Calculated properties

| Formula | Space group | Method | Calculated density [g/cc] | Decomposition energy (negative if stable) [meV atom⁻¹] | Crystal binding energy relative to isolated atoms [eV/atom] | N(E_F) [per eV per atom] |
|---|---|---|---|---|---|---|
| tetragonal Mg2MnRuN4 | I-4 | r2SCAN meta-GGA | 4.38 | 226 | 4.41 | 0.04 |